Simulation summary

- tetragonal perovskite lead(II) titanate, (001)-plane biaxial strain: +3%, cell clamped out of plane: SCAN energy relative to the unstrained cell 25.30 meV/atom, mean in-plane stress, positive in tension 9.809 GPa
- ZrHfCN (space group #156): PBE density of states within about 0.2 eV of the Fermi level 0.317 states/eV per atom, mean Fermi velocity 5.087 10⁵ m/s
- Ni₄SiGe₃ (space group #6), -1% [010] uniaxial strain: r2SCAN longest distance from Ge to its first shell of neighbours 2.791 Å, mean transverse strain 0.365 %
- Ti₃ZrO₈ (space group #8), pressure: 20 GPa: PBE density 4.774 g/cm³, mean distance to the nearest neighbour 1.882 Å, shortest distance from O to its first shell of neighbours 1.783 Å, longest distance from O to its first shell of neighbours 2.269 Å, change in volume -18.49 %